compound	system	theory	remark	result
polar orthorhombic Hf₀.₅Zr₀.₅O₂(111) thin film (space group Pca2_1) with rhodium (111) top and bottom electrodes shorted together	6 cation planes thick, ordered alloy, fcc Rh strained to fit the film, abrupt single-domain model, polarization counted from cubic fluorite, with 1/2 H added for each outermost cation at its top interface, polarized away from the top interface	r2SCAN+rVV10	not checked against measurements	out-of-plane zero-field polarization of the structure at the film center, relative to cubic fluorite 32.1 μC cm⁻²; electric displacement D at the film center 32.2 μC cm⁻²; perpendicular strain ε_⊥ at the centre of the film, measured from bulk with the same in-plane lattice 0.0 %; average out-of-plane polar cation–anion displacement in the bulk 0.17 Å
polar orthorhombic Hf₀.₅Zr₀.₅O₂(111) thin film (space group Pca2_1) with platinum (111) top and bottom electrodes shorted together	6 cation planes thick, ordered alloy, fcc Pt strained to fit the film, abrupt single-domain model, polarization counted from cubic fluorite, with 1/2 O added for each outermost cation at its top interface, polarized away from the top interface	r2SCAN+rVV10	not checked against measurements; an electrode reconstructed	out-of-plane zero-field polarization of the structure at the film center, relative to cubic fluorite 23.3 μC cm⁻²; electric displacement D at the film center 20.8 μC cm⁻²; perpendicular strain ε_⊥ at the centre of the film, measured from bulk with the same in-plane lattice 0.1 %